Simulation summary

InMe2Cl adsorbed on α-cristobalite SiO2(101) with 4.9 single silanols per nm², molecular adsorbate, areal density 0.61 nm⁻²
functional: r²SCAN+rVV10
energy cost of deforming the surface to its adsorbed geometry: 0.31 eV
energy cost of distorting the adsorbate from its free geometry to its adsorbed geometry: 0.13 eV
interaction energy of the strained adsorbate and surface in the distortion/interaction analysis: -1.69 eV
nonlocal vdW term of the adsorption energy: -0.29 eV